Calculated properties

trigonal HfSr₃Ge₂O₉ (No. 164) / r²SCAN / density: 6.80 g/cm³ / energy above competing phases: 36 meV/atom / cohesive energy: 5.87 eV/atom